First-principles data

TiO2(110) [P42/mnm] with an AlSb(110) overlayer by r2SCAN+rVV10 with HSE06 band edges -> band offset VBM(AlSb) − VBM(TiO2) 2.53 eV, band offset CBM(AlSb) − CBM(TiO2) 0.71 eV